Simulation summary

PBEsol predicts that a (110)-oriented surface of monoclinic ordered In₀.₆Al₀.₄P (C2/m, No. 12) (slab thickness = 14.1 Å) has an E_surf of 0.81 J/m2.
r²SCAN predicts that a (010)-oriented surface of monoclinic ordered Cs₀.₅Rb₀.₅InO (Cm, No. 8) (slab thickness = 3.6 Å) (remark: doubtful: the cells may differ in a second way, such as a distortion that only some of them made, so their differences needn't come from the stated change) has an E_surf of 0.23 J/m2.
optB88-vdW gives a (110)-oriented surface of cubic PdAl (P2₁3, No. 198) (slab thickness = 6.9 Å) (remark: doubtful: it includes the strain energy of another functional's geometry) an E_surf of 1.73 J/m2.
PBEsol gives the (010) surface of ScHf5C6 (C2/m) (9.8 Å film) an E_surf of 3.80 J/m2.
r²SCAN gives a (010)-oriented surface of monoclinic FeSbSe (P2₁/c, No. 14) (slab thickness = 6.0 Å) an E_surf of 0.95 J/m2.
HSE06 gives the (001) surface of CaZn3Ge2 (C2/m) (13.5 Å film) (remark: doubtful: it includes the strain energy of another functional's geometry) an E_surf of 0.62 J/m2.
PET-OMat-S (machine-learned potential) gives a (100)-oriented surface of tetragonal CsLiCdTe₂ (I4̄m2, No. 119) (slab thickness = 4.6 Å) an E_surf of 0.22 J/m2.
SevenNet-l3i5 (machine-learned potential) predicts that a (112̄0)-oriented surface of rhombohedral ordered In₀.₅Ga₀.₅S₀.₂₅Te₀.₇₅ (R3m, No. 160) (slab thickness = 4.1 Å) has an E_surf of 0.05 J/m2.
MS-PBEl predicts that the (010) surface of TiV2C2 (Immm) (6.0 Å film) (remark: doubtful: it includes the strain energy of another functional's geometry) has an E_surf of 2.27 J/m2.
vdW-DF2 predicts that a (101)-oriented surface of tetragonal Sr₂PdGa₁₀ (I4/mmm, No. 139) (slab thickness = 8.6 Å) (remark: doubtful: it includes the strain energy of another functional's geometry) has an E_surf of 0.43 J/m2.
vdW-DF3-opt2 predicts that a (110)-oriented surface of tetragonal ordered Ba₀.₈Sr₀.₂Au (P4/mmm, No. 123) (slab thickness = 11.0 Å) (remark: doubtful: it includes the strain energy of another functional's geometry) has an E_surf of 0.59 J/m2.
PET-OMAD-S (machine-learned potential) predicts that the (010) surface of ScIn4N5 (Cm) (7.0 Å film) has an E_surf of 1.44 J/m2.
r2SCAN+D3(BJ) gives the (110) surface of ScAg2Zn (P4mm) (7.0 Å film) an E_surf of 1.36 J/m2.
HISS gives a (100)-oriented surface of tetragonal LaVO₄ (P4/nbm, No. 125) (slab thickness = 5.7 Å) (remark: doubtful: it includes the strain energy of another functional's geometry) an E_surf of 0.45 J/m2.
PET-OMat-S (machine-learned potential) predicts that a (100)-oriented surface of monoclinic Mg₂Ga₂Al₃ (C2/m, No. 12) (slab thickness = 4.7 Å) has an E_surf of 0.70 J/m2.
PBEsol gives a (100)-oriented surface of tetragonal MgLaPd₂Al (P4/nmm, No. 129) (slab thickness = 8.5 Å) an E_surf of 1.14 J/m2.